First-principles data

crystal & symmetry & theory & V/N [Å3/atom] \\
\hline
LaYMn2CSi2 & Cm & PET-OMat-S (machine-learned potential) & 17.0 \\
Ni$_3$N$_2$ & R$\bar{3}$c & r2SCAN meta-GGA & 9.3 \\
Ti$_3$MoCu$_3$ & R3m & GGA-PBEsol & 14.3 \\
HfSn$_3$S$_7$Se & R3m & HSE06 hybrid DFT & 23.9 \\
C2I4O2Pt2 & C2/c & PET-OMat-S+D3(BJ) (machine-learned potential) & 27.8 \\
AuSnBi & F$\bar{4}$3m & BEEF-vdW & 29.0 \\
Hf$_3$Pd$_5$ & P4/mmm & PET-OMAD-S (machine-learned potential) & 16.8 \\
Co$_5$In$_2$Ni & R3m & r2SCAN meta-GGA & 13.6 \\